[r²SCAN] Na₅US₅ (sodium uranium sulfide) [#12]: mean electron mass = 9.20 m_e
[r²SCAN+rVV10] lithium ammonium monofluorophosphate (NH₄LiPO₃F) [#14]: mean electron mass = 0.53 m_e
[r²SCAN] BaCN2 [R-3c]: mean electron mass = 0.84 m_e
[r²SCAN] K₃PmSm₂O₆ (potassium promethium samarium oxide) [#12]: mean electron mass = 0.69 m_e
[r²SCAN+rVV10] Cs4I3Br [Cmmm]: mean electron mass = 0.37 m_e
[r²SCAN+rVV10] CuAsTeSe [R3m]: mean electron mass = 0.42 m_e
[r²SCAN+rVV10] Na3Nd2HoSe6 [C2/m]: mean electron mass = 0.50 m_e
[r²SCAN] SbP₃O₉ [#9]: mean electron mass = 1.40 m_e
[r²SCAN+rVV10] Cs₂CdZnCl₆ (cesium cadmium zinc chloride) [#225]: mean electron mass = 0.27 m_e
[r²SCAN+U] Cs₃Ag₂UBr₉ (cesium silver uranium bromide) [#164]: mean electron mass = 9.30 m_e
[r²SCAN+rVV10] RbTl₂SeF [#11]: mean electron mass = 0.45 m_e
[r²SCAN] RbK(O2)3 [C2/m]: mean electron mass = 7.60 m_e
[r²SCAN] CePu₂N₄ (cerium plutonium nitride) [#227]: mean electron mass = 1.60 m_e
[r²SCAN] NaPbO(AsO₄) [#15]: mean electron mass = 0.47 m_e
[r²SCAN] Sr₇Sn(BO₃)₆ [#148]: mean electron mass = 0.67 m_e
[r²SCAN] Mg2GaVO6 [R3]: mean electron mass = 2.60 m_e